Calculated properties

- wurtzite gallium mononitride, iron at an interstitial site, charge +1, spin 3/2, about C3v symmetry, nucleus: Ga with 4 N at 1.94 to 1.95 Å, 3.83 Å from the atom with the most spin, mean of 3 alike: HSE06 (remark: the isotropic part lacks core polarization) principal ⁶⁹Ga hyperfine value (smallest in size) 0.23 MHz, principal ⁶⁹Ga hyperfine value (middle in size) -0.44 MHz, principal ⁶⁹Ga hyperfine value (largest in size) -1.08 MHz
- zinc-blende GaAs [F-43m], Ga on As's site, charge +1, spin 3/2, about Td symmetry, nucleus: Ga with 4 As at 2.45 to 2.46 Å, 4.72 Å from the atom with the most spin, mean of 12 alike: HSE06 (remark: the ground state is unsure; the isotropic part lacks core polarization) principal ⁶⁹Ga hyperfine value (smallest in size) -3.77 MHz, principal ⁶⁹Ga hyperfine value (middle in size) -4.10 MHz, principal ⁶⁹Ga hyperfine value (largest in size) -4.45 MHz
- InGaZnO4 [P2/m], Al on Zn's site next to a vacancy of In, Ga and Zn ordered in rows, charge -1, spin 1/2, on the In site with 6 O at a mean 2.19 Å, about Cs symmetry, nucleus: Ga with 5 O at 1.85 to 2.16 Å, 4.63 Å from the atom with the most spin, mean of 2 alike: HSE06 (remark: the isotropic part lacks core polarization) principal ⁶⁹Ga hyperfine value (smallest in size) -2.36 MHz, principal ⁶⁹Ga hyperfine value (middle in size) -3.07 MHz, principal ⁶⁹Ga hyperfine value (largest in size) -3.16 MHz
- monoclinic gallium sesquioxide, complex of a vacant gallium site and a vacant oxygen site, charge 0, spin 1/2, on the Ga site with 4 O at a mean 1.84 Å and the O site with 3 Ga at a mean 1.91 Å, about Cs symmetry, nucleus: Ga with 4 O at 1.81 to 1.89 Å, 3.29 Å from the atom with the most spin, mean of 2 alike: HSE06 (remark: the isotropic part lacks core polarization) principal ⁶⁹Ga hyperfine value (smallest in size) -1.59 MHz, principal ⁶⁹Ga hyperfine value (middle in size) -2.77 MHz, principal ⁶⁹Ga hyperfine value (largest in size) -2.98 MHz
- zinc-blende GaP [F-43m], interstitial Ga, charge +2, spin 1/2, about Td symmetry, nucleus: Ga with 4 P at 2.34 to 2.45 Å, 4.86 Å from the atom with the most spin, mean of 4 alike: HSE06 (remark: the isotropic part lacks core polarization) principal ⁶⁹Ga hyperfine value (smallest in size) 158 MHz, principal ⁶⁹Ga hyperfine value (middle in size) 158 MHz, principal ⁶⁹Ga hyperfine value (largest in size) 211 MHz